Computed values

[rev-vdW-DF2 with spin-orbit coupling] 5-layer stack of WSe2 in AbA BcB CbC BcB AbA stacking, stacking notation starts at the bottom, capitals mark anions (remark: not checked against measurements): conduction band edge at a fraction 0.56 of the path from Γ to K with respect to the vacuum level above the slab = -4.054 eV, CBM weight on layer 1 from the bottom = 16 %, CBM weight on layer 2 from the bottom = 26 %, CBM weight on layer 3 from the bottom = 18 %, CBM weight on layer 4 from the bottom = 26 %, CBM weight on layer 5 from the bottom = 16 %
[r2SCAN+rVV10] a 5-layer stack of GaSe in AbbA CaaC AbbA CaaC AbbA stacking, sites lettered from the bottom, anions in capitals (remark: not checked against measurements): conduction band edge at Γ with respect to the vacuum level above the slab = -3.809 eV, CBM weight on layer 1 from the bottom = 13 %, CBM weight on layer 2 from the bottom = 23 %, CBM weight on layer 3 from the bottom = 28 %, CBM weight on layer 4 from the bottom = 23 %, CBM weight on layer 5 from the bottom = 13 %
[HSE06 on r2SCAN+rVV10 geometries] 5-layer stack of BN in Ab Ca Bc Cb Ba stacking, stacking notation starts at the bottom, capitals mark anions (remark: not checked against measurements): CBM energy at the M point referenced to the top-surface vacuum level = -0.969 eV, CBM weight on layer 1 from the bottom = 28 %, CBM weight on layer 2 from the bottom = 34 %, CBM weight on layer 3 from the bottom = 26 %, CBM weight on layer 4 from the bottom = 10 %, CBM weight on layer 5 from the bottom = 2 %
[rev-vdW-DF2 with spin-orbit coupling] 5-monolayer WS2 film with AbA BaB AbA BaB AbA stacking order, stacking notation starts at the bottom, capitals mark anions (remark: not checked against measurements): conduction band edge at a fraction 0.53 of the path from Γ to K with respect to the vacuum level above the slab = -4.362 eV, CBM weight on layer 1 from the bottom = 6 %, CBM weight on layer 2 from the bottom = 33 %, CBM weight on layer 3 from the bottom = 21 %, CBM weight on layer 4 from the bottom = 33 %, CBM weight on layer 5 from the bottom = 6 %